DFT results

r²SCAN+rVV10 run on polar o-Hf0.5Zr0.5O2 co-doped with cation-site Y (6.25%) and anion-site F (3.12%), stress-free, one quasi-random Hf15Zr15Y2O62F2 cell, uniform polarization reversal with the polar and spacer layers swapping roles finished: mean distance moved by the anions relative to the cations = 0.561 Å, average effective charge carried by an anion during switching = -1.92 e